When the reaction Mn(PF3)* + PF3(g) → Mn(PF3)2* at a top Mn atom (originally bonded to 5 Cl) on (10-14) surface of MnCl2 (lateral cell area of 1.58 nm²) is calculated with rev-vdW-DF2//r2SCAN+rVV10 (remark: not checked against measurements; a state may be metastable), the ΔE_rxn for the ligand-uptake step is 0.40 eV.
We ran GGA-PBEsol on monoclinic P21/c ZrO2 co-doped with Ge (6.25%) and Ti (6.25%) on the cation sublattice (unstressed, disorder represented by a single Zr28Ge2Ti2O64 quasirandom cell) (remark: not checked against measurements) and found that its average ion-clamped dielectric constant ε∞ is 5.40.
We ran TASK on r2SCAN geometries on Be-substituted BAs (F-43m, B-site dopant fraction 3.12%, dopant concentration 1.1×10²¹ cm⁻³) (periodically repeated neutral dopants, lattice constants fixed at the undoped r2SCAN values, no SOC) (remark: not checked against measurements) and found that its Fermi-surface band velocity as a fraction of the undoped band's, corrected for folding by the dopant superlattice is 0.98, its band-unfolding weight on the Fermi surface is 94 %, its fraction of the band's weight on beryllium at the Fermi surface is 2.5 % and its replaced-atom character of the undoped band at the Fermi surface is 1.3 %.
We ran RPBE on migration of platinum in the plane of the coincidence interface between Cu(111) and the N-terminated (111) face of TiN (4:3 coincidence cell, rotation angle 30°, TiN strained by -2.4% and -2.4%) (remark: the same calculation in r2SCAN missed its lab check; an idealized interface) and found that its energy penalty for substitutional occupancy by Pt relative to its most stable state there is 0.00 eV and its ΔE(Pt_Cu–V_Cu) vs. the lowest-energy Pt configuration there is 0.14 eV.
When a Ga atom (neighbours O at 1.80, 1.83 and 1.85 Å; H at 1.71 Å; nearest metal Ga at 3.04 Å; 1.71 Å from the defect) at an O vacancy holding two H (charge +2; as one H on metal and a hydroxyl; the missing O was bonded to 3 Ga; nearest metals Ga at 1.9 Å, Ga at 1.9 Å, Ga at 3.1 Å, Ga at 3.8 Å and Ga at 3.9 Å) in amorphous InGaO_x (In/Ga = 1/5) is calculated with r2SCAN ΔSCF (remark: not checked against measurements; a learned potential made the glass; without the cell's charged background, about 0.2 eV higher per unit of positive charge), the Ga 2p binding energy relative to the average for gallium in the defect-free film is 0.39 eV.
We ran HSE on a complex of substitutional Al on the Zr site and substitutional N on the O site in monoclinic zirconium oxide (No. 14) (charge +3, spin 1/2, on the O site with 3 Zr at a mean 2.09 Å, about C1 symmetry, nucleus: Zr with 7 O at 2.03 to 2.40 Å, 3.38 Å from the atom with the most spin) (remark: the isotropic part is numerically unsure by about 3 MHz; the isotropic part lacks core polarization) and found that its ⁹¹Zr isotropic hyperfine coupling constant is -4.95 MHz.
We ran r2SCAN molecular dynamics on one impact of a neutral 50 eV Ar atom on fluorinated monoclinic HfO2(-111), with 18.3 F per nm², after adding 6.1 HF per nm² (θ = 0°, impact point 0.1 Å from the uppermost Hf atom, impact parameters 1.11 Å and 1.72 Å to two F atoms at +1.6 Å and +1.2 Å relative to the top, Ts = 0 K) (remark: the total energy wasn't well conserved; one trajectory, not a mean) and found that its highest recoil energy among the slab's oxygen atoms is 0.79 eV, its highest recoil energy among the slab's hafnium atoms is 12.07 eV, its highest recoil energy among the slab's fluorine atoms is 14.14 eV and its highest recoil energy among the slab's hydrogen atoms is 1.70 eV.
We ran rev-vdW-DF2 on the band of the rock of CH2 bonded to C and N (mixed with the rock of CH3 bonded to C; the lower in wavenumber of 2 such; 2 modes per cell) at the reacting site before the step O-H* + (O)2Hf(NEtMe)2* → (O)3Hf(NEtMe)* + HNEtMe (earlier: Hf(NEtMe)4 binds at O-H and loses NEtMe as HNEtMe, then the grafted group loses NEtMe as HNEtMe to another O-H) on amorphous SiO2 with a surface OH density of 4.1 nm⁻² (lateral cell size 1.5 nm²) (remark: such values missed their lab check in r2SCAN+rVV10; one small patch, and a learned potential made the glass) and found that its intensity-weighted mean harmonic frequency is 782 cm-1.